{"compound": "amorphous In-Ga oxide (In:Ga = 1:2)", "system": "O atom (neighbours Ga at 1.90 Å (which has 4 O), In at 2.08 Å (7 O), In at 2.25 Å (6 O), In at 2.28 Å (6 O)), defect-free, quenched sample 7, 1 eV broadening, energy scale calibrated to ZnO's measured peak", "method": "LAK with a full core hole on r2SCAN geometries", "remark": "such values missed their lab check; a learned potential made the glass", "O K-edge absorption onset at a cross section of 0.25 Mb [eV]": 532.63, "normalized first moment of the O K-edge XAS spectrum over 528–548 eV [eV]": 538.27, "O K-edge XAS peak position (1st of 2 peaks) [eV]": 534.2, "energy of the 2nd of 2 maxima in the oxygen K-edge X-ray absorption spectrum [eV]": 537.2}
{"compound": "amorphous In-Ga-O with In:Ga = 3:1", "system": "O atom (neighbours In at 2.13 Å (which has 6 O), In at 2.14 Å (6 O), In at 2.14 Å (6 O), In at 2.30 Å (6 O)), undefected host, quenched structure no. 5, broadening width 1 eV, energies corrected to reproduce the experimental peak in ZnO", "method": "LAK with a full core hole on r2SCAN geometries", "remark": "such values missed their lab check; a learned potential made the glass", "O K-edge absorption onset at a cross section of 0.25 Mb [eV]": 531.63, "normalized first moment of the O K-edge XAS spectrum over 528–548 eV [eV]": 538.31, "O K-edge XAS peak position (1st of 2 peaks) [eV]": 533.1, "energy of the 2nd of 2 maxima in the oxygen K-edge X-ray absorption spectrum [eV]": 538.5}
{"compound": "a-InGaZnO₄ (cooling rate 3 K/ps)", "system": "O atom (neighbours Ga at 1.88 Å (which has 4 O), Ga at 2.00 Å (5 O), In at 2.18 Å (5 O), In at 2.28 Å (5 O); 2.24 Å from the defect) at an O vacancy (charge 0; the missing O was bonded to 3 In; nearest metals In at 1.7 Å, In at 2.1 Å, In at 2.4 Å, Ga at 2.9 Å and Ga at 3.5 Å), 1 eV smearing, energy calibration from the experimental ZnO peak position", "method": "r2SCAN with half a core hole", "remark": "such values missed their lab check; a learned potential made the glass", "O K-edge absorption onset at a cross section of 0.25 Mb [eV]": 531.66, "normalized first moment of the O K-edge XAS spectrum over 528–548 eV [eV]": 538.83, "O K-edge XAS peak position (1st of 2 peaks) [eV]": 534.4, "energy of the 2nd of 2 maxima in the oxygen K-edge X-ray absorption spectrum [eV]": 538.1}
{"compound": "In-Ga-Zn oxide (amorphous, 1:3:2 metal atomic ratio)", "system": "O atom (neighbours Ga at 1.86 Å (which has 5 O), In at 2.03 Å (5 O), In at 2.20 Å (6 O)), undefected host, quenched structure no. 5, broadening width 1 eV, energies corrected to reproduce the experimental peak in ZnO", "method": "r2SCAN with a full core hole", "remark": "such values missed their lab check; a learned potential made the glass", "O K-edge absorption onset at a cross section of 0.25 Mb [eV]": 531.63, "normalized first moment of the O K-edge XAS spectrum over 528–548 eV [eV]": 538.84, "O K-edge XAS peak position (1st of 3 peaks) [eV]": 533.2, "energy of the 2nd of 3 maxima in the oxygen K-edge X-ray absorption spectrum [eV]": 538.5, "hν at O K-edge XAS peak 3 of 3 [eV]": 541.3}